DFT results

With r2SCAN+rVV10, averaged at 300 K, we obtain for BeCuKSiSe4 [Ama2] a mean hole mass of 0.78 mₑ.
With r2SCAN, averaged at 300 K, we obtain for CaLiSb [Pnma] a mean hole mass of 0.31 mₑ.
With a calculation of effective masses (r2SCAN on HSE06+D3's structure, without spin-orbit coupling), we obtain for NbS2Br2 [C2/m] a mean hole mass of 2.48 mₑ, a density-of-states mass of the electrons of 1.35 mₑ, an electron mass in the lightest direction in r2SCAN of 0.79 mₑ, an electron mass in the heaviest direction of 3.07 mₑ, an electrons' distance to the next band at their edge of 0.73 eV and a density-of-states mass of the holes of 4.42 mₑ.
Calculations on orthorhombic perovskite CrLaO3 with r2SCAN, averaged at 300 K yield a mean hole mass of 5.25 mₑ.